First-principles data

formula  theory  remark  excess energy of Sn on a substitutional site over the most favorable Sn configuration there [eV]  energy difference between the substitutional Sn–vacancy pair on Ir sites and the most stable state of Sn there [eV]
Sn migration along the fcc Ir Σ11 (113)[1-10] symmetric tilt GB  r²SCAN  this method missed its lab check  0.00  0.55